Simulation summary

* HfSiO4 (I41/amd): LDA formation energy per atom -3.55 eV atom⁻¹ [experiment: formation enthalpy = -2050.6 kJ/mol (hafnon (zircon structure), 298 K, drop solution calorimetry)]
* NbWS4 (Cm): vdW-DF-cx (remark: doubtful: it includes the strain energy of another functional's geometry) formation energy per atom -1.20 eV atom⁻¹
* HfTiGeSiO₈ (Pm, no. 6): MACE-MPA-0 (machine-learned potential) formation energy per atom -2.79 eV atom⁻¹
* WMo₂S₃Se₃ (Cm, no. 8): rev-vdW-DF2 (remark: doubtful: it includes the strain energy of another functional's geometry) formation energy per atom -0.81 eV atom⁻¹
* thallium thiogallate (P3m1, no. 156): PET-MAD-S 1.6+D3(BJ) (machine-learned potential) formation energy per atom -0.51 eV atom⁻¹
* Cd₂SiGeO₆ (R3̄, no. 148): PBE formation energy per atom -1.58 eV atom⁻¹
* Tl2Te5 (I4/m): SCAN formation energy per atom -0.05 eV atom⁻¹
* YSc₄Al₂N₇ (Cm, no. 8): PBEsol formation energy per atom -1.74 eV atom⁻¹
* C49 titanium disilicide (Cmcm, no. 63): r²SCAN formation energy per atom -0.55 eV atom⁻¹ [experiment: TiSi2 (Fddd): formation enthalpy = -42.9 kcal/mol (298 K)]
* ZnTi₄As₄Se (I4/mmm, no. 139): PBEsol formation energy per atom -0.51 eV atom⁻¹
* Pt3Rh5 (I4/mmm): PET-OMAD-S (machine-learned potential) formation energy per atom -0.03 eV atom⁻¹
* diantimony triselenide (Pnma, no. 62): PET-MAD-S 1.6+D3(BJ) (machine-learned potential) formation energy per atom -0.29 eV atom⁻¹ [experiment: formation enthalpy = -128.7 kJ/mol (298.15 K, weighted average of two determinations, calorimetry)]